Compound; System; Method; Remark; Formation energy (charge -2) [eV]
interstitial O2 molecule in a-InGaZnO of composition In:Ga:Zn = 2:1:1; for EF at the CB minimum and a reservoir of O2 gas, at the edge of a void where it settles at charge 0 as triplet O2, one O having zero metal coordination and its partner attached to Zn at 2.49 Å; HISS; "a learned potential made the glass; not checked against measurements, and a related check on crystals missed; without dispersion; one site in one model; includes a lasting rearrangement of the glass"; -0.11